Calculations on a Si_{O} center in beta-Ga₂O₃ (at the 4i position with 3 Ga nearest neighbours at 1.87 Å on average) with r²SCAN with HSE06 band edges (remark: the host's gap may be too narrow) yield a (0/+2) charge transition level above the VBM of 3.30 eV and a (0/+2) charge transition level below the CBM of 0.90 eV.
Calculations on the nearest metal to an H on metal at an O vacancy holding one H (charge +1) in non-crystalline In–Ga–Zn oxide with [In]:[Ga]:[Zn] = 1:4:1 with r²SCAN ΔSCF (remark: not checked against measurements; a learned potential made the glass) yield a 1-sigma scatter of the Ga 2p core-electron binding energy shift (ΔCEBE) across 5 sites where the atom concerned is gallium of 0.40 eV.